DFT results

Calculations on the (100) surface of beta-Pd3Mg (outermost layer MgPd, subsurface 2 Pd) with r2SCAN yield an electron work function of 4.36 eV.
Calculations on the (01-12) surface of Ga2Rh2ScLa (P-3m1) (outermost layer Rh, subsurface Ga) with r2SCAN yield an electron work function of 2.93 eV.